Simulation summary

Calculations on AuIn₂ (space group Fm-3m) with PBEsol (remark: not checked against measurements) yield a squared Drude plasma energy of 54.5 eV². With r²SCAN, we obtain for CaAg (space group Cmcm) (remark: not checked against measurements) a squared Drude plasma energy (along a) of 19.5 eV², a squared Drude plasma energy (along b) of 21.5 eV² and a squared Drude plasma energy (along c) of 35.9 eV². With PBEsol, we obtain for MgPd₅P (space group P4/mmm) (remark: not checked against measurements) a squared Drude plasma energy (along a) of 14.2 eV² and a squared Drude plasma energy (along c) of 21.0 eV². Calculations on D019 MoRh₃ with r²SCAN (remark: not checked against measurements) yield a squared Drude plasma energy (along a) of 23.5 eV² and a squared Drude plasma energy (along c) of 25.1 eV². Calculations on ScGe₂ (space group Cmcm) with r²SCAN (remark: not checked against measurements) yield a squared Drude plasma energy (along a) of 31.5 eV², a squared Drude plasma energy (along b) of 18.4 eV² and a squared Drude plasma energy (along c) of 43.8 eV². With PBEsol, we obtain for ZrSi2-type HfSi₂ (remark: not checked against measurements) a squared Drude plasma energy (along a) of 17.1 eV², a squared Drude plasma energy (along b) of 7.05 eV² and a squared Drude plasma energy (along c) of 20.0 eV². Calculations on Au₂Be (space group I4/mmm) with PBEsol (remark: not checked against measurements) yield a squared Drude plasma energy (along a) of 72.7 eV² and a squared Drude plasma energy (along c) of 72.5 eV². Calculations on Li₂AgSn (space group F-43m) with r²SCAN (remark: not checked against measurements) yield a squared Drude plasma energy of 43.5 eV². With r²SCAN, we obtain for body-centered cubic Li (remark: not checked against measurements) a squared Drude plasma energy of 48.4 eV². With r2SCAN with spin–orbit coupling, we obtain for Li₂AgIn (space group F-43m) (remark: not checked against measurements) a squared Drude plasma energy of 55.9 eV². With r2SCAN with spin–orbit coupling, we obtain for C40 NbSi2 (space group P6222) (remark: not checked against measurements) a squared Drude plasma energy (along a) of 9.79 eV² and a squared Drude plasma energy (along c) of 16.4 eV². Calculations on PtAg₃ (space group Pm-3m) with r²SCAN (remark: not checked against measurements) yield a squared Drude plasma energy of 51.1 eV².